DFT results

Sb substituting for S (site 1 of 4) in Nb2WMoS8 (P-6m2) (1 in 24) was studied in GGA-PBE (remark: doubtful: it includes the strain energy of another functional's geometry), where its energy of substitution equals 2.10 eV.
A Nb-for-W substitution (Nb_W) (site 2 of 2) in ordered W0.5Mo0.5N (P3m1) (1/8 substitution) was studied in PET-OMAD-S (machine-learned potential), where its energy of substitution equals -1.62 eV.
A Nb-for-W substitution (Nb_W) (site 4 of 4) in ordered WS1.25Te0.75 (P3m1) (1/12 substitution) was studied in PET-OMat-S+D3(BJ) (machine-learned potential), where its energy of substitution equals -1.17 eV.
Within PBEsol+D3(BJ), a Si-for-P substitution (Si_P) (site 4 of 5) in B6P5As (Cm) (1/15 substitution) (remark: doubtful: it includes the strain energy of another functional's geometry) is found to have an energy of substitution of 1.63 eV.
A Co-for-Pt substitution (Co_Pt) in K2PtC2 (P-3m1) (1/6 substitution) was studied in r²SCAN (remark: doubtful), where its energy of substitution equals 2.38 eV.
Hg substituting for Ga in In2GaAlSb4 (P1) (1 in 4) was studied in PBE+D3 (remark: doubtful: it includes the strain energy of another functional's geometry), where its energy of substitution equals 0.80 eV.
Within SevenNet-0 (machine-learned potential), an In-for-Si substitution (In_Si) in willemite-II silicon nitride (I-43d) (1/12 substitution) is found to have an energy of substitution of 4.40 eV.
A Pt-for-Ni substitution (Pt_Ni) in NiSi (nickel monosilicide) (Pmmn) (1/16 substitution) was studied in SevenNet-0 (machine-learned potential) (remark: doubtful: it relaxed to a cell whose proportions differ from the given one's by over 8%), where its energy of substitution equals 0.00 eV.
In substituting for Sn in K2Sn2O3 (I213) (1 in 8) was studied in GGA-PBEsol, where its energy of substitution equals 0.99 eV.
Within r²SCAN, Bi at a substitutional site (Bi_S) in S (sulfur) (P3221) (1/27 substitution) (remark: doubtful: it includes the strain energy of another functional's geometry) is found to have an energy of substitution of 0.28 eV.
Within r²SCAN, a Cd-for-Al substitution (Cd_Al) (next to 1 As and 3 P) in ordered AlP0.5As0.5 (Cm) (in-plane biaxial strain of -3.6%, (11-20) orientation (pseudocubic {110}), 1-in-18 substitution) (remark: doubtful: it includes the strain energy of another functional's geometry) is found to have an energy of substitution of 2.08 eV.
A Cl-for-O substitution (Cl_O) (site 1 of 3) in TiV3O8 (Cmmm) (1/16 substitution) was studied in GGA-PBE, where its energy of substitution equals 2.27 eV.
W substituting for V in SbVSe4 (P-6m2) (1 in 4) was studied in SevenNet-0 (machine-learned potential) (remark: doubtful: it includes the strain energy of another functional's geometry), where its energy of substitution equals 0.28 eV.
A Ga-for-In substitution (Ga_In) in corundum-type indium oxide (1/12 substitution) was studied in r2SCAN+rVV10, where its energy of substitution equals -0.26 eV.
Within SevenNet-l3i5 (machine-learned potential), Ni substituting for Co in B20 CoSi (P213) (1 in 16) is found to have an energy of substitution of 0.33 eV.
Within PBE+D3(BJ), Al substituting for Si in CdSiCTe (P3m1) (1 in 9) (remark: doubtful: it includes the strain energy of another functional's geometry) is found to have an energy of substitution of -0.71 eV.